Calculated properties

At the r2SCAN+rVV10 level, a Cl atom (bonded to Zn of the surface; accepting an H bond from O) of reacted SiCl4 (split into Cl3Si (on O) and Cl (on Zn)) on hydroxylated (0001) surface of wurtzite ZnO with 5.6 bridging OH groups per nm² (coverage = 0.92/nm2) (remark: the slab has an unscreened polarization field; other products may be lower) shows a Cl–Zn bond length to the surface of 2.27 angstrom, a H-to-acceptor distance in the hydrogen bond received from oxygen of 2.32 angstrom and a perpendicular height above the outermost heavy atom of the adsorbate-free substrate of 0.9 angstrom.